Computed values

When Cu on Y's site in cubic Y2O3 (Ia-3) (charge -1, spin 1/2, on the Y site with 6 O at a mean 2.28 Å, about C1 symmetry) is calculated with r2SCAN on HSE06 geometries, the net spin magnetization summed over all Cu sites is 0.65 electrons, the net spin magnetization summed over all O sites is 0.34 electrons and the net spin magnetization summed over all Y sites is 0.01 electrons.